First-principles data

Calculations on a neutral O vacancy defect in potassium dioxodithiomolybdate (C2/c, No. 15) (supercell of 28 atoms) with PBEsol+DMFT yield a largest paramagnetic-state d-shell local moment at long times of 0.000 μB and a highest instantaneous on-site magnetic moment of the d electrons of 1.669 μB.
Calculations on LuTi15Co16 (Fm-3m, No. 225) with PBEsol+DMFT yield a largest paramagnetic-state d-shell local moment at long times of 0.507 μB and a highest instantaneous on-site magnetic moment of the d electrons of 1.623 μB.